DFT results

compound, space group, case, functional, remark, result
Mg2PbMnO6, "R3, #146", "neutral O vacancy defect (Vac_O) (site 2 of 2), relative to the pure elements, supercell of 40 atoms", HSE, doubtful: it includes the strain energy of another functional's geometry, ΔEf 1.8 eV
Rb2CuVS4(010), "Fddd, #70", d_slab = 16.6 Å, r2SCAN+D3(BJ)-ATM, -, CBM depth below vacuum 3.7 eV